{"formula": "amorphous SiO2 with 4.1 OH/nm²", "case": "dichlorobis(cyclopentadienyl)hafnium adsorbed on a full inhibitor layer of bis(dimethylamino)dimethylsilane (bound by SiMe2(NMe2)2 + H* → SiC4H12N* + C2H7N; 2.1 per nm²), less one molecule per cell,, 1.45 nm² periodic slab model", "xc": "ωB97M-V//r2SCAN+rVV10", "remark": "not checked against measurements; one patch of a glass that a learned potential made; the reference layer relaxed to a lower form; the slab has a lower form", "molecular ΔE_ads (negative for binding) [eV]": -0.98}